Calculated properties

compound	space group	system	functional	net magnetic moment of the simulation cell (spin only) [Bohr magnetons]	maximum site-projected spin moment [Bohr magnetons]
ScZn3InO6	R3m	neutral Zn-site vacancy (V_Zn) (site 3 of 3), 33 atoms per supercell	r2SCAN+rVV10	2	0.228
Ca5MnSe6	C2/m	neutral Ca-site vacancy (V_Ca) (site 1 of 3), 36 atoms per supercell	LDA	13	4.539